## tetragonal NiCuIn$_{4}$ [No. 123], (101) slab, slab thickness = 14.3 Å
HSE06 results
remark: doubtful: it includes the strain energy of another functional's geometry
surface formation energy: 0.90 J/m²

## rhombohedral HfZr$_{2}$NbN$_{4}$ [No. 160], (11-20) slab, slab thickness = 4.8 Å
MACE-MPA-0 (machine-learned potential) results
surface formation energy: 2.42 J/m²

## orthorhombic TiIr [No. 63], (010) slab, slab thickness = 12.2 Å
r2SCAN-L results
N(E) within ~0.4 eV of E$_{F}$: 0.976 states/eV per atom

## LuAlSi [Cmcm], neutral Al vacancy, 36-atom cell, from the pure elements
PBEsol results
E$_{form}$: 1.78 eV

## Ti6In2O [P-3m1]
r2SCAN results
volume per atom: 16.1 Å³ per atom

## orthorhombic Au$_{6}$CuAl$_{2}$ [No. 69]
PBEsol results
remark: without LO-TO splitting
highest Γ-point phonon frequency: 279 1/cm

## trigonal ScMnGe [No. 157]
PBEsol+DMFT results
max. long-lived d moment (PM state): 3.172 μB
maximum equal-time d-shell moment: 3.408 μB

## tetragonal HfIrGa$_{5}$ [No. 123]
r2SCAN results
cell parameter a: 4.220 Å
unit cell dimension c: 6.623 Å

## hexagonal Nb$_{4}$GeC$_{2}$Sb [No. 187]
PBEsol results
N(E) within ~0.4 eV of E$_{F}$: 0.472 states/eV per atom

## monoclinic Sn$_{6}$SSe$_{5}$ [No. 12], (010) slab, slab thickness = 12.6 Å
HISS results
theoretical E$_{g}$: 1.22 eV

## trigonal W$_{2}$Mo$_{5}$CrN$_{8}$ [No. 156]
PBEsol+DMFT results
max. long-lived d moment (PM state): 0.729 μB
maximum equal-time d-shell moment: 2.032 μB

## hexagonal Ti$_{3}$ZnN [No. 194], neutral hydrogen interstitial (H$_{\mathrm{i}}$), 30-atom host supercell
r2SCAN+D3(BJ)-ATM results
N(E) within ~0.4 eV of E$_{F}$: 0.404 states/eV per atom

## rhombohedral Ba$_{3}$La$_{3}$YO$_{9}$ [No. 146]
SevenNet-l3i5 (machine-learned potential) results
Debye temperature from elastic constants: 306.3 K

## orthorhombic LiPtPd$_{2}$ [No. 65]
PBEsol results
compression modulus: 167 GPa

## monoclinic Rb$_{2}$Ag$_{4}$S$_{3}$ [No. 12], sulfur-site antimony (Sb$_{\mathrm{S}}$) (site 3 of 3), 1 of 12 replaced
HSE06 results
theoretical largest energy gap near the Fermi level: 0.681 eV
theoretical occupied-unoccupied gap: 0.000 eV

## hexagonal VW$_{2}$CN$_{2}$ [No. 187], (11-20) slab, slab thickness = 7.1 Å
PBEsol results
surface formation energy: 3.44 J/m²